DFT results

amorphous InGaZnO4 (cooled at 3 K/ps), O atom (bonded to 1 In, 1 Ga and 2 Zn; 2.55 Å from the defect) at an O vacancy (charge +2; the missing O was bonded to 2 Ga and 2 Zn; nearest metals Ga at 2.1 Å, Zn at 2.2 Å, Zn at 2.3 Å, Ga at 2.4 Å and In at 3.4 Å) by LAK on r2SCAN geometries (remark: such values missed their lab check; a learned potential made the glass) => ¹⁷O C_Q -3.45 MHz
a-In-Zn-O (cation ratio In:Zn = 1:1), O atom (bonded to 2 In and 2 Zn at 1.95 to 2.35 Å), defect-free, quenched sample 6 by r2SCAN with semicore states (remark: such values missed their lab check; a learned potential made the glass) => ¹⁷O C_Q -1.64 MHz
amorphous 2:3:1 indium-gallium-zinc oxide, O atom (bonded to 1 In and 2 Ga; 2.48 Å from the defect) at an O vacancy (charge +2; the missing O was bonded to 2 In, 1 Ga and 1 Zn; nearest metals In at 2.0 Å, Zn at 2.0 Å, In at 2.4 Å, Ga at 2.6 Å and Ga at 3.6 Å) by HSE06 on r2SCAN geometries (remark: such values missed their lab check; a learned potential made the glass) => ¹⁷O C_Q 5.66 MHz
amorphous In-Ga-Zn oxide (In:Ga:Zn = 1:1:2), O atom (bonded to 2 In and 1 Ga; 3.96 Å from the defect) at interstitial H (charge -1; as a hydroxyl; nearest metals Ga at 2.3 Å, Zn at 2.5 Å, Ga at 2.5 Å, Ga at 2.8 Å and Zn at 3.0 Å) by LAK on r2SCAN geometries (remark: such values missed their lab check; a learned potential made the glass; metals trap two of the electrons, and in HSE06 such forms are almost never as stable as charge +1; includes a lasting rearrangement of the glass) => ¹⁷O C_Q 3.79 MHz